Simulation summary

Q: What does HSE06+rVV10 on r²SCAN+rVV10 geometries give for single Ir atom on suspended single-layer 1T-HfSe2 with one V_Se in the top face (adsorbed from above, 47-atom sheet supercell) (remark: the spin state depends on the k-mesh)?
A: The HOMO energy relative to the vacuum level on the atom's side is -6.13 eV and the E_LUMO vs. vacuum level on the side with the atom is -5.94 eV.